Simulation summary

According to DFT (r2SCAN), delta′-strontium metasilicate has a ρ_calc of 3.98 g/cm3, an E_hull (compound itself excluded from the hull) of 26 meV per atom and a cohesive energy of 6.24 eV atom⁻¹. In experiments on SrSiO3 (hexagonal SrSiO3), the density is 3.65 g/cm³ (single crystal).